Calculated properties

* clean amorphous InGaZnO4, surface Ga atom (bonded to 3 O, and to Cl of the adsorbate; 1.1 Å below the adsorbate-free surface's top heavy atom) beside reacted SiCl4 (split into Cl3Si (on O and Zn) and Cl (on Ga)), adsorbate coverage of 0.86 per nm²: r2SCAN ΔSCF on r2SCAN+rVV10 geometries (remark: its lab check passed, but had no case like this; one small patch, and a learned potential made the glass; its calibration, in a metal, may not carry over; other products may be lower) core-level Ga 2p3/2 binding energy (from the vacuum level of the adsorbate-free surface, calibrated to one measured line) 1123.68 eV